Calculated properties

Within r2SCAN+rVV10, tetragonal Na2InGaTe4 (I-4, No. 82) is found to have an electron density-of-states effective mass of 0.24 m_e, an effective density of states in the conduction band at 300 K of 2.9e+18 per cm³, a ΔE to next CB of 0.74 eV, a hole effective mass m_p* of 0.58 m_e, a hole density-of-states effective mass of 0.59 m_e and an effective valence band density of states (300 K) of 1.1e+19 per cm³.
monoclinic Ba3La2(CO3)5F2 (C2/m, No. 12) was studied in r²SCAN, where its electron density-of-states effective mass equals 15 m_e, its effective density of states in the conduction band at 300 K equals 1.5e+21 per cm³, its ΔE to next CB equals 0.00 eV, its hole effective mass m_p* equals 2.8 m_e, its hole density-of-states effective mass equals 3.3 m_e and its effective valence band density of states (300 K) equals 1.5e+20 per cm³.
Within r2SCAN+rVV10, GaAlSb2 (I-42d) is found to have an electron density-of-states effective mass of 0.67 m_e, an effective density of states in the conduction band at 300 K of 1.4e+19 per cm³, a ΔE to next CB of 0.00 eV, a hole effective mass m_p* of 0.32 m_e, a hole density-of-states effective mass of 0.74 m_e and an effective valence band density of states (300 K) of 1.6e+19 per cm³.
tetragonal LiUCl4 (I41/a, No. 88) was studied in r2SCAN+U, where its electron density-of-states effective mass equals 7.9 m_e, its effective density of states in the conduction band at 300 K equals 5.6e+20 per cm³, its energy separation to the next conduction band of the same spin equals 0.00 eV, its energy separation to the opposite-spin conduction band minimum equals 0.83 eV, its hole effective mass m_p* equals 28 m_e and its hole density-of-states effective mass equals 16 m_e.
C14H26CdN2O14S2 (P-1) was studied in r2SCAN+rVV10, where its electron density-of-states effective mass equals 5.2 m_e, its effective density of states in the conduction band at 300 K equals 3e+20 per cm³, its ΔE to next CB equals 1.14 eV, its hole effective mass m_p* equals 3.0 m_e, its hole density-of-states effective mass equals 7.0 m_e and its effective valence band density of states (300 K) equals 4.6e+20 per cm³.
Within r2SCAN+rVV10, triclinic C10H8F2O2 (P1, No. 1) is found to have an electron density-of-states effective mass of 3.2 m_e, an effective density of states in the conduction band at 300 K of 1.4e+20 per cm³, a ΔE to next CB of 0.18 eV, a hole effective mass m_p* of 16 m_e, a hole density-of-states effective mass of 9.6 m_e and an effective valence band density of states (300 K) of 7.4e+20 per cm³.
β-KSiH3 was studied in r²SCAN, where its electron density-of-states effective mass equals 0.76 m_e, its effective density of states in the conduction band at 300 K equals 1.7e+19 per cm³, its ΔE to next CB equals 0.06 eV, its hole effective mass m_p* equals 2.1 m_e, its hole density-of-states effective mass equals 3.7 m_e and its effective valence band density of states (300 K) equals 1.8e+20 per cm³.
Cs2TlYF6 (Fm-3m) was studied in r²SCAN, where its electron density-of-states effective mass equals 2.7 m_e, its effective density of states in the conduction band at 300 K equals 1.1e+20 per cm³, its ΔE to next CB equals 0.49 eV, its hole effective mass m_p* equals 1.3 m_e, its hole density-of-states effective mass equals 3.0 m_e and its effective valence band density of states (300 K) equals 1.3e+20 per cm³.